NdGaGe2O7 in P21/c; r2SCAN; E$_{form}$ -2.37 eV per atom
chalcopyrite beryllium silicon nitride; r2SCAN; E$_{form}$ -1.40 eV per atom
tetragonal CsRbMg$_{2}$P$_{2}$ in P4/nmm, no. 129; r2SCAN; E$_{form}$ -0.79 eV per atom
Sc4Mg3Si2 in P2/m; r2SCAN; E$_{form}$ -0.36 eV per atom
tetragonal La$_{4}$ScAu$_{2}$Bi in I4/mcm, no. 140; r²SCAN+rVV10; E$_{form}$ -0.77 eV per atom
hexagonal Mo$_{2}$Ir$_{2}$B in P6$_{3}$/mmc, no. 194; r2SCAN; E$_{form}$ -0.08 eV per atom
μ-Ta$_{7}$Ni$_{6}$; r2SCAN; E$_{form}$ -0.27 eV per atom
RbAgCuVS4 in Ama2; r2SCAN; E$_{form}$ -0.90 eV per atom
orthorhombic Pt$_{4}$In in Cmmm, no. 65; r2SCAN; E$_{form}$ -0.35 eV per atom
Hf2OsC in R-3m; r2SCAN; E$_{form}$ -0.55 eV per atom
orthorhombic MoOsBe in Ima2, no. 46; r2SCAN; E$_{form}$ -0.24 eV per atom
NiZr2Te2 in P-3m1; LDA; E$_{form}$ -0.47 eV per atom
CoHf4(AsO4)6 in R-3; r²SCAN+U; E$_{form}$ -2.28 eV per atom
rhombohedral Ta$_{3}$Hg$_{2}$C$_{2}$ in R$\bar{3}$m, no. 166; r2SCAN; E$_{form}$ -0.35 eV per atom
triclinic BiScO$_{4}$ in P$\bar{1}$, no. 2; r²SCAN+rVV10; E$_{form}$ -2.20 eV per atom
rhombohedral Hf$_{12}$N$_{13}$ in R$\bar{3}$, no. 148; r2SCAN; E$_{form}$ -1.91 eV per atom